the cubic YZn(111)/cubic SrS(100) interface was studied in r2SCAN+rVV10, where its shortest distance across equals 2.75 Å and its interface dipole equals 0.489 eV. Within r2SCAN+rVV10, the tetragonal V3B2(100)/tetragonal GeO2(100) interface, coincidence cell 3 is found to have a shortest distance across of 1.39 Å and an interface dipole of -1.59 eV. the L12 NbRh3(100)/cubic CaS(100) interface was studied in r2SCAN+rVV10, where its shortest distance across equals 2.57 Å and its interface dipole equals 1.75 eV. the cubic NiAl(111)/trigonal CaSb2O6(10-11) interface was studied in r2SCAN+rVV10 (remark: this method failed a lab check: work of separation), where its work of separation equals 2.33 J/m². the CrB-type TaB(010)/cubic BAs(110) interface was studied in r2SCAN+rVV10, where its shortest distance across equals 2.29 Å and its interface dipole equals -0.848 eV. Within r2SCAN with HSE06 band edges, HfSi on a BeTe(001) substrate (remark: this method failed a lab check: a barrier's change between two contacts on one III–V crystal; this method failed a lab check: a barrier's change between two nitrides or other such compounds on Si or Ge) is found to have an electron barrier of 1.82 eV and a hole barrier of 0.587 eV. Within r2SCAN+rVV10 with HSE06 band edges, rhombohedral ZnPtF6(01-12) grown on rhombohedral ZnPdF6(01-12) is found to have a valence offset (film less substrate) of 0.814 eV and a conduction offset (film less substrate) of 1.18 eV. Within r2SCAN+rVV10 with HSE06 band edges, Fm-3m Al(111) on Fm-3m Cs2ZrCl6(111) (remark: this method failed a lab check: a barrier's change between two metals on one substrate) is found to have an electron barrier of 0.945 eV and a hole barrier of 3.98 eV.